DFT results

Crystal & Space group & Case & Functional & Remark & Result & experimental value \\
\hline
ordered In$_{0.8}$Al$_{0.2}$P$_{0.8}$Sb$_{0.2}$ & Imm2 & -1.5% biaxial strain in the (001) plane & GGA-PBEsol & - & optical absorption threshold at 10 per micron 2.020 eV; reflectance at 589 nm 36.93 %; refractive index at 589 nm 4.023; refractive index at 193 nm 1.020; optical extinction coefficient at a wavelength of 193 nm 2.381 & - \\
Ba$_{3}$SnF$_{2}$ (barium tin fluoride) & Cmcm & at 1 GPa & GGA-PBEsol & - & optical absorption threshold at 10 per micron 1.028 eV; reflectance at 589 nm 43.46 %; refractive index at 589 nm 2.557; optical extinction coefficient at a wavelength of 589 nm 2.332; refractive index at 193 nm 0.857; optical extinction coefficient at a wavelength of 193 nm 0.655 & - \\
cubic KCdF3 & Pm-3m & - & r2SCAN+rVV10 & - & optical absorption threshold at 10 per micron 5.969 eV; reflectance at 589 nm 3.717 %; refractive index at 589 nm 1.478; optical extinction coefficient at a wavelength of 589 nm 0.000; refractive index at 193 nm 1.740; optical extinction coefficient at a wavelength of 193 nm 0.277 & KCdF3 (Pnma): refractive index 1.46 (at 589 nm) \\
CsKTeF$_{6}$ & P312 & - & r²SCAN & - & optical absorption threshold at 10 per micron 4.648 eV; reflectance at 589 nm 4.696 %; refractive index at 589 nm 1.553; optical extinction coefficient at a wavelength of 589 nm 0.000; refractive index at 193 nm 1.344; optical extinction coefficient at a wavelength of 193 nm 0.001 & - \\
Ag2Bi2ZrO4Se2 & I4/mmm & +0.75% biaxial strain in the (001) plane & GGA-PBEsol & - & optical absorption threshold at 10 per micron 1.535 eV; reflectance at 589 nm 36.61 %; refractive index at 589 nm 3.883; refractive index at 193 nm 1.850; optical extinction coefficient at a wavelength of 193 nm 1.919 & - \\
CsIF$_{6}$ & R$\bar{3}$ & - & HSE & - & optical absorption threshold at 10 per micron 5.402 eV; reflectance at 589 nm 4.995 %; refractive index at 589 nm 1.576; optical extinction coefficient at a wavelength of 589 nm 0.000; refractive index at 193 nm 0.449 & - \\
trigonal Se & P3$_{1}$21 & +1.5% shear strain between [11-20] and [0001] & r2SCAN+D3(BJ) & doubtful: it relaxed to a cell whose proportions differ from the given one's by over 8% & optical absorption threshold at 10 per micron 1.629 eV; reflectance at 589 nm 34.59 %; refractive index at 589 nm 3.759; optical extinction coefficient at a wavelength of 589 nm 0.582; refractive index at 193 nm 1.669; optical extinction coefficient at a wavelength of 193 nm 1.160 & unstrained Se (trigonal, P3121): refractive index 2.8 (at 10600 nm, in the basal plane) \\
KSbN2 & Fd-3m & - & HSE & - & optical absorption threshold at 10 per micron 3.030 eV; reflectance at 589 nm 14.47 %; refractive index at 589 nm 2.228; optical extinction coefficient at a wavelength of 589 nm 0.026; refractive index at 193 nm 1.863; optical extinction coefficient at a wavelength of 193 nm 0.810 & - \\